Calculated properties

Calculations on HfCl4 adsorbed on a full inhibitor layer of (dimethylamino)trimethylsilane (bound by SiMe3(NMe2) → SiC5H14N* + ½ H2; 1.9 per nm²) on clean (110) surface of copper (supercell area of 1.08 nm²) with r2SCAN+rVV10 yield a shortest distance from the molecule's Cl to the surface's Cu of 2.28 Å, a shortest distance from the molecule's Hf to an inhibitor's C of 2.26 Å, a height of the precursor's Hf above the undisturbed layer's top heavy atom of -0.4 Å and a net Bader charge of the adsorbed molecule of -0.22 e.